Formula, Space group, Theory, Result
In2FeY6, P-62m, r²SCAN, elastic constant (C11) 90.1 GPa; elastic constant (C12) 36.1 GPa; elastic constant (C13) 40.4 GPa; elastic constant (C33) 75.9 GPa; elastic constant (C44) 38.3 GPa
Cu3HoPb2Sr2O8, P4/mmm, r2SCAN+U, field gradient Vzz (Sr) -1.04 ×10²¹ V/m²; field gradient's asymmetry (Sr) 0.00; quadrupole coupling size (Sr) 7.65 MHz; highest NQR line (Sr) 1.27 MHz; field gradient Vzz (Pb) -62.4 ×10²¹ V/m²; field gradient's asymmetry (Pb) 0.00